quartz (silicon(IV) oxide) [No. 154], carbon–hydrogen complex (C_{O}–H_{i}), charge 0, spin 1/2, about C1 symmetry, nucleus: Si with 3 O at 1.61 to 1.62 Å and 1 C at 1.80 Å, 1.8 Å from the atom with the most spin, mean of 2 alike by HSE (remark: the isotropic part lacks core polarization) → ²⁹Si Fermi contact term 50.0 MHz, ²⁹Si anisotropic hyperfine parameter b (with A∥ = a + 2b) -1.88 MHz
B2 RuAl [Pm-3m], Sb on Ru's site by RPBE (remark: not checked against measurements) → isotropic elastic dipole (positive for lattice expansion) 11.8 eV
bond scission step c-[C(CCH)CHCHCHCH]* → c-[C(C)CHCHCHCH]* + CH* on Mo(110) by r2SCAN+rVV10//rev-vdW-DF2 (remark: not checked against measurements) → reaction energy relative to isolated adsorbed species, without coadsorbate interactions -0.12 eV
YAG (Y3Al5O12) [Ia-3d], interstitial C by r2SCAN with HSE06 band edges (remark: a lower state may be missing; the host's gap may be too narrow) → (+1/+2) double donor level above the valence band 3.39 eV, (+1/+2) double donor level below the conduction band 2.87 eV, (−2/−1) double acceptor level above the valence band 4.84 eV, (−2/−1) double acceptor level below the conduction band 1.41 eV
Mg-substituted polar orthorhombic HfO2 with Mg on 3.12% of cation sites and 1.56% of the O sites vacant to compensate it, Hf31MgO63 SQS (one configuration), (001) film strained biaxially by +3%, collective polarization reversal, o-t-o path by GGA-PBEsol (remark: not checked against measurements; the tetragonal structure is no minimum here, so the path may pass by others) → energy of the switched state relative to the initial state, with the dopant sites unchanged 7.9 meV per formula unit, ½ΔP on switching, c-axis component 38.6 μC/cm²
underdense amorphous InGaZnO4 of density 5.24 g/cm³, Zn atom (bonded to 5 O; 2.67 Å from the defect) at interstitial H (charge -1; as H on metal; nearest metals In at 1.8 Å, Zn at 2.7 Å, Zn at 2.7 Å, Ga at 2.9 Å and Ga at 3.3 Å) by HSE06 on r2SCAN geometries (remark: such values missed their lab check; a learned potential made the glass; usually not the lowest form at this charge) → QCC C_Q for Zn-67 12.8 MHz
nickel monoaluminide [No. 221], free-standing (111) slab, 1.07 nm thick,, 13 atomic layers thick, Al-terminated top and bottom, top side covered with 7.1 ordered Cl adatoms per nm² by RPBE on rescaled r2SCAN geometries → electronic density of states D(E_F) per atom of the conducting material 0.475 states/(eV atom)
substitutional Pt on one Si site 4.2 Å below the Si-terminated TaSi2(10-12) surface by RPBE on rescaled rev-vdW-DF2 geometries (remark: the same calculation in rev-vdW-DF2 missed its lab check on pure metals) → reaction energy ΔE for host + Pt(s) → Pt-substituted host + Si(s) 0.87 eV
Si–Ge bond cleavage in Si(GeH3)(OH)2-GeH3 (a cluster model of SiGe) by OH⁻ in aqueous solution, 3 added explicit waters, c(etchant) = 1 mol/L, along the associative path by r2SCAN-D4/SMD//B3LYP-D4 (remark: this method missed its lab check) → Gibbs energy change ΔG for forming the prereaction complex from the separated reactants at 25 °C -20.5 kJ/mol, ΔG‡(TS1) vs. separated reactants (Si–O formation, 25 °C) 31.5 kJ/mol, ΔG for forming the first intermediate, an adduct, from the separate reactants at 25 °C -0.3 kJ/mol, G_rel of intermediate 2 after bond scission and attachment of a new group to the center (25 °C, reference: separated reactants) -46.5 kJ/mol, ΔG(TS3, H transfer) vs. separated reactants at 25 °C -39.8 kJ/mol, free energy of the product complex with respect to the isolated reactants at 25 °C -108.6 kJ/mol
hydrogen-terminated silicon (111) with one Si-H bond per top-layer atom, etch step (*Si)3Si• + CF3I(g) → (*Si)3SiI + CF3(g) (the dangling bond taking I from CF3I), in-plane cell area of 1.15 nm² by r2SCAN+rVV10 (remark: so low a frequency is only rough) → ν_imag(TS) (lower bound) 182 cm^-1
InCl3 adsorbed on bare CoSi2(111), ending in a Si-Co-Si trilayer, coverage 0.91 per nm², intact by rev-vdW-DF2 (remark: at best metastable, as a reacted form is lower in r2SCAN+rVV10) → shortest adsorbate–surface In–Co distance 2.52 Å
aqueous cleavage of the Ga-O bond of Ga(OH)2(H2O)-OSn(OH)3 (a cluster model of an oxide of In, Ga, Zn or Sn, such as IGZO or ITO) by oxalic acid, 1 M etchant, 3 more waters treated explicitly, bond from the metal to the incoming group forms first by LC-ωPBE-D3(BJ)/SMD//B3LYP-D4 (remark: this method missed its lab check; the metal has fewer neighbors than in many solids, so may react far more easily than its film; the metal may hold too few waters; ωB97M-V's barriers on metals are below measured ones; forms with a further bridge, which can be much lower, were left out) → effective activation Gibbs energy at 25 °C (maximum rise above the lowest preceding minimum, reactants included) 62.8 kJ/mol, log10 of the Eyring rate constant per bond (s⁻¹) at 25 °C and 1 M etchant 1.8
Si0.5Ge0.5 (001) surface, 2×1 reconstruction, no adsorbates, reaction SiH4(g) → SiH3* + H* (dissociative adsorption) at the two atoms of one dimer (bare Si and bare Si), surface supercell of 2.46 nm² by HSE06-D3(BJ)//r2SCAN+rVV10 (remark: r2SCAN+rVV10 missed its lab check on barriers; one random arrangement of the alloy) → activation energy from the adsorbed state 0.46 eV, transition-state energy relative to the separated reactants -0.17 eV, energy barrier of the reverse step 2.08 eV, E_a,overall (largest energy increase from any state to a later one) 0.46 eV
C2H2* dissociation to CHC* + H* on the Ti5Si3(0001) surface exposing both Si and Ti by optB88-vdW//rev-vdW-DF2 (remark: not checked against measurements; the program warned about an electronic state) → reaction energy relative to isolated adsorbed species, without coadsorbate interactions -0.62 eV
Y-substituted polar orthorhombic HfO2 with Y on 6.25% of cation sites and 1.56% of the O sites vacant to compensate it, (111) film, +2% biaxial strain, Hf30Y2O63 SQS cell, single domain, axis 1 = long axis, axis 3 ∥ P (fluorite reference) by r²SCAN (remark: not checked against measurements) → piezoelectric tensor element e33 -1.51 C/m2, piezoelectric tensor element e31 -3.09 C/m2, piezoelectric tensor element e32 -1.91 C/m2, piezoelectric tensor element e15 -0.53 C/m2, piezoelectric tensor element e24 0.58 C/m2
adsorbate-free (010) face of NiSi (Miller indices referred to the Pnma cell with b shortest), inhibitor layer of aniline (bound by aniline → C6H6N* + H*), surface cell area 1.13 nm², 0.9 molecules nm⁻² by r2SCAN+rVV10 (remark: the slab has a lower form) → van der Waals surface coverage 0.34, maximum opening diameter 7.2 Å, mean vertical distance from the surface to the molecules' topmost atoms 4.4 Å
monoclinic zirconium(IV) oxide [No. 14], oxygen-site tellurium (Te_{O}), at the O site with 3 Zr neighbors (average distance 2.09 Å), spin moment 1 μB in the +3 charge state and 0 μB in the +2 charge state, with the +3 charge state in a metastable structure by HISS (remark: it has rearranged away from the named sites; one charge is never the lowest (negative U); the host also self-traps holes; such values missed their lab check) → emission FWHM at 0 K for hole capture in charge state +2 0.49 eV
one Ta atom on free-standing monolayer 1H-MoS2 with two S vacancies, one in each face and as close as they can be by rev-vdW-DF2 on r2SCAN+rVV10 geometries (remark: the same calculation in r2SCAN+rVV10 missed its lab check) → E_b at the lowest-energy site, relative to the free atom (positive = bound) 6.42 eV, E_TS − E_free atom for penetration through the sheet -2.82 eV, energy of the most strongly bound site measured from the adatom state on the pristine sheet -3.26 eV, saddle-point energy for permeation through the sheet, relative to an adatom on the pristine sheet 0.35 eV
Al(111) surface, no adsorbates or surface termination groups, reaction Mo(CO)6 → Mo(CO)5* + CO* (dissociative adsorption), surface supercell of 1.10 nm² by transition-state theory on RPBE//r2SCAN+rVV10 (remark: r2SCAN+rVV10 missed its lab check on barriers) → base-10 logarithm of the per-site rate (s⁻¹, per free site) of barrier crossing from the gas at 1 Torr and 100 °C -20.9, base-10 logarithm of the per-site rate (s⁻¹, per free site) of barrier crossing from the gas at 1 Torr and 200 °C -16.4, base-10 logarithm of the per-site rate (s⁻¹, per free site) of barrier crossing from the gas at 1 Torr and 300 °C -13.4, base-10 logarithm of the per-site rate (s⁻¹, per free site) of barrier crossing from the gas at 1 Torr and 400 °C -11.3
gas-phase reaction PH2(NMe2) → PH + HNMe2 by r2SCAN-D4//PBE0-D3(BJ) (remark: not checked against measurements) → ΔH_rxn at 298 K 201.1 kJ/mol
rutile TiO2 [P42/mnm], Be on Ti's site by r²SCAN → net atomic charge of Be from Bader analysis, defect charge state +2 1.77 e, net atomic charge of Be from Bader analysis, defect charge state -2 1.77 e
amorphous Ga-Zn mixed oxide with a molar Ga-to-Zn ratio of 1:1, Ga atom (neighbours O at 1.81, 1.84, 1.84 and 1.87 Å; nearest metal Ga at 3.00 Å; 4.94 Å from the defect) at an O vacancy (charge +1; the missing O was bonded to 2 Ga and 1 Zn; nearest metals Ga at 1.8 Å, Zn at 2.5 Å, Ga at 2.7 Å, Zn at 3.6 Å and Ga at 3.7 Å) by HSE06 on r2SCAN geometries (remark: a learned potential made the glass; this form is never the stable one in HSE06) → atomic s spin population ρ_s in the PAW sphere 0.003 electrons, p-electron spin moment of the atom within its PAW sphere 0.004 electrons, n_d↑ − n_d↓ in the atom's PAW sphere 0.001 electrons
rutile TiO2 with 1 Al for Ti and 1 interstitial H in 8 formula units, lowest arrangement found, (101) film clamped to the lattice of IrO2, space group P1, the ideal rutile cell's axes, single domain at 0 K and fixed strain by GGA-PBEsol (remark: the same calculation in r2SCAN+rVV10 missed its lab check; for one orientation of the dopants; the cell is polar, so this may be a frozen ferroelectric's response; r2SCAN+rVV10 missed a lab check of how strain shifts anatase's soft mode; undoped rutile TiO2 comes out much too soft) → out-of-plane polarization change ΔP_⊥ under a field of 1 MV/cm applied in the softer sense 15.52 μC/cm², volumetric energy storage density (ESD) at 1 MV/cm across the film thickness in the softer bias polarity 6.45 J/cm³
Cu(W) Σ11 (113)/[1-10] symmetric tilt grain boundary, fcc Cu host with W at the boundary, solute concentration at the boundary of 1 atom/0.85 nm² by GGA-PBEsol (remark: the same calculation in r2SCAN missed its lab check) → segregation energy at the preferred site with respect to the substitutional position in bulk Cu (negative = exothermic) -0.21 eV
gaseous TaCl4(SMe), name: tetrachloro(methanethiolato)tantalum by ωB97X-D3(BJ) → net atomic charge of tantalum in the Hirshfeld scheme 0.56 e, lowest net atomic charge on Cl from Hirshfeld population analysis -0.14 e, most positive Hirshfeld charge on a single Cl atom -0.12 e, Hirshfeld charge on the methanethiolato ligand -0.04 e
the reaction CH2OH* → CH2* + OH* on Rh(211) by harmonic transition-state theory on RPBE//rev-vdW-DF2 → decadic logarithm of the forward rate coefficient in s⁻¹ at 200 °C 6.9, decadic logarithm of the forward rate coefficient in s⁻¹ at 300 °C 8.1, decadic logarithm of the forward rate coefficient in s⁻¹ at 400 °C 9.0, log10 of the reverse rate constant in s⁻¹ at 300 °C, per site at unit coverages 1.2
gas-phase insertion pathway from SiHCl3 + SiH2 to SiH2ClSiHCl2 by transition-state theory with Eckart tunneling on ωB97M-V//ωB97X-D3(BJ) (remark: this method missed its lab check on rates; overstated, as the saddle lies below the reactants; may be far slower at low pressure) → log₁₀[k_∞(100 °C)/(cm³ molec⁻¹ s⁻¹)] -11.7, log₁₀[k_∞(200 °C)/(cm³ molec⁻¹ s⁻¹)] -12.1, log₁₀[k_∞(300 °C)/(cm³ molec⁻¹ s⁻¹)] -12.3, log₁₀[k_∞(400 °C)/(cm³ molec⁻¹ s⁻¹)] -12.4
titanium disilicide [No. 63], interstitial fluorine (F_{i}) by r²SCAN (remark: not checked against measurements) → E_f − E_f,min for F sites, Ti-rich limit bounded by zero native defect formation energy 2.27 eV, E_f − E_f,min for F sites, Si-rich limit bounded by zero native defect formation energy 1.77 eV, relative formation energy of F (most stable site = 0) at chemical potentials midway between the two limits 1.66 eV
CHCF2(a) → CCF2(a) + H(a) on the Ir(111) facet by rev-vdW-DF2 → C-H separation at the saddle point for the dissociating bond 1.43 Å, abs(ν_imag) at the TS, rigid slab 699 cm^-1, total net Bader charge of the adsorbed species in the TS geometry -0.42 e, ΔE_ZPE‡ for the forward reaction -0.12 eV
alpha-aluminum(III) oxide, interstitial chromium (Cr_{i}), under the most favourable growth conditions for the dopant, Δμ_Cr = 0 eV relative to the elemental phase by r2SCAN with HSE06 band edges (remark: a lower state may be missing; not checked against measurements) → charge-state +2 formation energy (E_F at the VB maximum) -3.06 eV, charge-state +1 formation energy (E_F at the VB maximum) 2.74 eV, charge-state 0 formation energy (E_F at the VB maximum) 9.77 eV, E_form (E_F at midgap) 5.05 eV
reaction Ru(cymene)(tmm)(g) + 4 CH3CH2OH(g) → Ru(s) + 4 CH3CHO(g) + 7 C2H4(g), cymene: p-cymene, tmm: trimethylenemethane by r2SCAN+rVV10//rev-vdW-DF2 (remark: this method missed its lab check, putting depositions too far uphill) → ΔE_elec of reaction 6.35 eV, reaction Gibbs energy at 200 °C with all gaseous species at partial pressures of 1 bar 0.67 eV, reaction Gibbs energy at 300 °C with all gaseous species at partial pressures of 1 bar -0.35 eV, reaction Gibbs energy at 400 °C with all gaseous species at partial pressures of 1 bar -1.36 eV
Si-O hydrolysis step in acidic wet etching of SiO2 (modeled by the Si(OH)2F-OSiH3 cluster) with aqueous H3O⁺, 1 further explicit water, etchant at 1 mol/L, associative path by ωB97M-V/SMD//B3LYP-D4 (remark: this method missed its lab check; a structure keeps a stray imaginary mode; with so few waters the separated reactants lie too high, so the etchant seems too reactive) → gas-phase electronic component of the free-energy barrier at 25 °C -25.9 kJ/mol, ΔΔG‡_solv (continuum model, 25 °C) 53.1 kJ/mol, zero-point energy contribution to the Gibbs free energy of activation at 25 °C 8.3 kJ/mol, thermal enthalpy term in the activation free energy at 25 °C -1.6 kJ/mol, −TΔS‡ at 25 °C 47.5 kJ/mol